We ran QSGW on tetragonal MgIn₂S₄ (#111) and found that its calculated electronic band gap is 3.6 eV. When cubic NbIrPb (#216) (at the lattice parameters of NbIrSn) is calculated with HSE12s, the calculated electronic band gap is 1.5 eV. When FeAgNi (I4mm) (on the lattice of FeRhNi) is calculated with PBEsol+SOC, the calculated electronic band gap is 0.0 eV. We ran evGW0@PBEsol on monoclinic Sc₂InAlN₄ (#10) and found that its calculated electronic band gap is 2.8 eV.